monoclinic Mg₂MnO₃ (C2/m, monoclinic), Li_Mg defect, substitution level 1/8 by r2SCAN meta-GGA → substitution energy 1.31 eV
cubic Fe₃Ir (Fm3̄m, cubic), Mn_Fe defect (next to 8 Fe), substitution level 1/24 by r2SCAN+rVV10 → substitution energy 0.26 eV
monoclinic LaRh₂PtB (P2/m, monoclinic), Hf_La defect, substitution level 1/6 by vdW-DF3-opt2 (remark: doubtful: it includes the strain energy of another functional's geometry) → substitution energy 0.17 eV
Ca5Sb3 (P63/mcm), Bi substituting for Sb, 1 in 12 by DFT (PBEsol) → substitution energy 0.36 eV
VPdTe₄, Cr_V defect in a sheet, substitution level 1/6 by HSE06 hybrid DFT (remark: doubtful: it includes the strain energy of another functional's geometry) → substitution energy 1.10 eV
MoVS3Se (P1), Ta substituting for Mo (next to 4 S and 2 Se), 1 in 4 by r2SCAN+D3(BJ) → substitution energy -0.69 eV
orthorhombic ordered ZnSn₀.₅Si₀.₅N₂ (Pmn2₁, orthorhombic), Bi_Si defect, substitution level 1/4 by r2SCAN meta-GGA → substitution energy 6.83 eV
triclinic CaPt₅Sb (P1̄, triclinic), Sn_Sb defect, substitution level 1/6 by OFR2 (remark: doubtful: it includes the strain energy of another functional's geometry) → substitution energy -0.08 eV
MoIr3 (P63/mmc), Lu substituting for Mo, 1 in 6 by rMS-RPBEl → substitution energy -0.62 eV
trigonal MgYAl (P31m, trigonal), Ga_Al defect (next to 3 Mg and 6 Y), substitution level 1/9 by revTPSS (remark: doubtful: it includes the strain energy of another functional's geometry) → substitution energy -0.66 eV
Ca2MgCu4Si3 (C222), La substituting for Ca, 1 in 6 by r2SCAN-L (remark: doubtful: it includes the strain energy of another functional's geometry) → substitution energy -0.77 eV
alpha-SnO (P4/nmm, tetragonal), Fe_Sn defect, substitution level 1/16 by rVV10 → substitution energy 1.38 eV
Hf6CoSe2 (P31m), Br substituting for Se, 1 in 6 by vdW-DF3-opt1 (remark: doubtful: it includes the strain energy of another functional's geometry) → substitution energy 1.90 eV
cubic PdAl₂ (Fm3̄m, cubic), Co_Pd defect, substitution level 1/8 by r2SCAN+rVV10 (remark: doubtful) → substitution energy 1.20 eV
monoclinic Au₃Ag₇In₂ (P2/m, monoclinic), Sn_In defect, substitution level 1/4 by r2SCAN meta-GGA → substitution energy 0.24 eV
rhombohedral BeTe (R3̄m, rhombohedral), Se_Te defect, substitution level 1/26 by PET-OMat-S+D3(BJ) (machine-learned potential) → substitution energy -0.82 eV
tetragonal Mn₃CoAl₄ (P4/mmm, tetragonal), Cd_Al defect (12-fold site), substitution level 1/16 by r2SCAN+rVV10 → substitution energy 1.32 eV
rhombohedral Ba₃BiO (R3̄m, rhombohedral), Sb_Bi defect, substitution level 1/7 by DFT (PBEsol) → substitution energy -0.20 eV
Mg6YAg4 (P-6m2), Ca substituting for Mg (4-fold site), 1 in 18 by DFT (PBEsol) → substitution energy 0.23 eV
InN, Nb_In defect, substitution level 1/18 by HSE06 hybrid DFT (remark: doubtful: it includes the strain energy of another functional's geometry) → substitution energy -1.20 eV
monoclinic ordered Hf₀.₅Zr₀.₅SnS₄ (C2/m, monoclinic), Se_S defect (next to 1 Hf, 1 Sn and 1 Zr), substitution level 1/16 by DFT-LDA (remark: doubtful: it includes the strain energy of another functional's geometry) → substitution energy 0.44 eV
monoclinic BaMg₂Sb₂ (C2/c, monoclinic), Te_Sb defect, substitution level 1/16 by r2SCAN meta-GGA (remark: doubtful: it includes the strain energy of another functional's geometry) → substitution energy 0.14 eV
hexagonal BaNi₃Ge₂ (P6₃/mmc, hexagonal), Ga_Ge defect, substitution level 1/12 by HSE06 hybrid DFT → substitution energy 0.31 eV
tetragonal Tl₂TiFCl₄ (P4/mmm, tetragonal), Br_Cl defect, substitution level 1/16 by r2SCAN meta-GGA → substitution energy 0.38 eV